| Formula | Case | Method | Remark | Integrated IR absorption intensity per cell, summed over both in-plane polarisations [km/mol] |
|---|---|---|---|---|
| α-cristobalite SiO2(101) with a single-silanol density of 4.9 nm⁻² | band of the antisymmetric N-C stretch of CH3 bonded to N (3 modes per cell) at the reacting site after the step Mg-O-H* + Hf(NMe2)4 → Mg-O-Hf(NMe2)3* + HNMe2 (earlier: MgCp2 binds at O-H and loses Cp as CpH, then H2O replaces the grafted group's Cp with OH, releasing CpH), 1.6 nm² cell | GGA-PBEsol | not checked against measurements; the product may have lower forms; rough, from few k-points | 65 |